First-principles data

| formula | system | functional | remark | ⁶⁷Zn quadrupolar coupling constant C_Q [MHz] |
|---|---|---|---|---|
| amorphous InGaZnO4 | Zn atom (bonded to 4 O at 1.89 to 1.99 Å), defect-free, quenched sample 6 | LAK on r²SCAN geometries | such values missed their lab check; a learned potential made the glass | -18.2 |